Calculated properties

An F atom (bonded to Hf of the surface; F-surface Hf 1.96 Å) of reacted NF3 (split into NO (with O from the slab, with no bond to the surface) and 3 × F (on Hf)) on HfO2(-111) (monoclinic, clean surface) (adsorbed at a surface density of 0.76 × 10¹⁴ per cm²) was studied in r2SCAN ΔSCF on r2SCAN+rVV10 geometries (remark: not checked against measurements; other products may be lower), where its ΔBE(F 1s) vs. F bonded to N in NF3(g) equals -5.57 eV, its F 1s XPS shift due to initial-state effects, relative to N-bound F in NF3 vapor equals -3.68 eV and its final-state contribution to the F 1s core-level shift relative to F bonded to N in gas-phase NF3 equals -1.89 eV.

Within HSE06 ΔSCF on r2SCAN+rVV10 geometries, an F atom (bonded to Al of the surface) of reacted CF2 (split into CF (on Al and O) and F (on Al)) on clean α-Al2O3(0001) (adsorbed at a surface density of 0.73 × 10¹⁴ per cm²) (remark: not checked against measurements; other products may be lower) is found to have a ΔBE(F 1s) vs. F bonded to C in CF2(g) of -5.86 eV.

Within PBEsol ΔSCF on r2SCAN+rVV10 geometries, an F atom (in F3Si; bonded to Si; one of 3 alike) of reacted SiF4 (split into F3Si (on O) and F (on Si)) on dehydrated amorphous SiO2 with strained, exposed Si sites and 1.4 free OH/nm² (adsorbed at a surface density of 0.69 × 10¹⁴ per cm²) (remark: not checked against measurements; one small patch, and a learned potential made the glass; the surface is metastable, as it has a lower form; other products may be lower) is found to have a ΔBE(F 1s) vs. F bonded to Si in SiF4(g) of -1.36 eV.

Within r2SCAN ΔSCF on r2SCAN+rVV10 geometries, an F atom (in CHF2; bonded to C; one of 2 alike) of reacted CF2 (turned into CHF2 (with H from the slab, on Si)) on Si(100)-(2×1), with one H on each dimer atom (coverage 0.85 per nm²) (remark: not checked against measurements; other products may be lower) is found to have a ΔBE(F 1s) vs. F bonded to C in CF2(g) of -4.22 eV, a F 1s XPS shift due to initial-state effects, relative to C-bound F in CF2 vapor of -1.95 eV and a final-state contribution to the F 1s core-level shift relative to F bonded to C in gas-phase CF2 of -2.27 eV.